Within optB88-vdW//rev-vdW-DF2, the reaction AlH2(Cp)* → AlH2* + (Cp)* on Al/Cu-terminated θ-CuAl2(101) (remark: the same calculation in rev-vdW-DF2 missed its lab check; no saddle was found on the path) is found to have a maximum energy along the proposed reaction path, relative to the adsorbed reactant of 0.56 eV and a highest energy on the proposed pathway, relative to the vapor-phase reactant of -0.97 eV.
the dissociation of adsorbed SiH2CH3 into adsorbed SiHCH3 and H on Ni/Si-terminated NiSi(010) (b < a < c setting) was studied in r²SCAN+rVV10//rev-vdW-DF2 (remark: the same calculation in rev-vdW-DF2 missed its lab check; a bond is so stretched that an adsorbate may be little more than its pieces; the path may not begin at the reactant's pose; no saddle, as the path falls straight to the products), where its maximum energy along the proposed reaction path, relative to the adsorbed reactant equals 0.09 eV.
the dissociation of adsorbed MoO2Br2 into adsorbed MoOBr2 and O on Al-precovered Mo(110) (14.3 Al atoms per nm²) (1.12 nm² of surface per periodic cell) was studied in optB88-vdW//rev-vdW-DF2 (remark: the same calculation in rev-vdW-DF2 missed its lab check on clean surfaces' barriers; an adsorbed state may be short-lived; it may split as it lands; the barrier may be far too high, as the top wasn't joined to the reactant; no saddle, as the path falls straight to the products), where its maximum energy along the proposed reaction path, relative to the adsorbed reactant equals 0.35 eV.
Within rev-vdW-DF2, IrH(PF3)4* → IrH(PF3)3* + PF3* on CO/Ir(111) (CO precoverage = 5.6 nm⁻²) (1.61 nm² of surface per periodic cell) (remark: this method missed its lab check on clean surfaces' barriers; an adsorbed state may be short-lived; no saddle was found on the path) is found to have a maximum energy along the proposed reaction path, relative to the adsorbed reactant of 0.86 eV.